At the rev-vdW-DF2 level, the band of the rock of CH3 bonded to N (the 2nd highest in wavenumber of 3 such; 2 modes per cell) at the reacting site after the step O-SiMe3* + ZrCp(NMe2)3 → O-Zr(C5H5)(NMe2)2* + SiMe3(NMe2) (earlier: SiMe3(NMe2) binds at O-H and loses NMe2 as HNMe2) on low-cristobalite SiO2(101) (single-silanol coverage: 4.9 nm⁻²) (cell area 1.6 nm²) (remark: not checked against measurements; the product may have lower forms) shows an infrared intensity per cell for polarization perpendicular to the surface of 10 km/mol.